Simulation summary

At the PBEsol ΔSCF on r2SCAN+rVV10 geometries level, an F atom (no bond to the surface; accepting an H bond from O) of reacted NF3 (split into FNO (with O from the slab, with no bond to the surface) and 2 × F (on Hf)) on HfO2(-111) (monoclinic, hydroxylated, 2.3 terminal OH + 2.3 bridging OH + 2.3 H2O per nm²) (adsorbate coverage of 0.76 per nm²) (remark: not checked against measurements; other products may be lower; less sure, as electrons probably drifted into a level that the hole pulls down; a charge-transfer final state, so the main line may lie higher) shows a core-level F 1s binding-energy shift (relative to F bonded to N in gaseous NF3) of -6.07 eV.